Simulation summary

## Ga7N3As4 in R3
PBEsol results
formation enthalpy: -0.26 eV atom⁻¹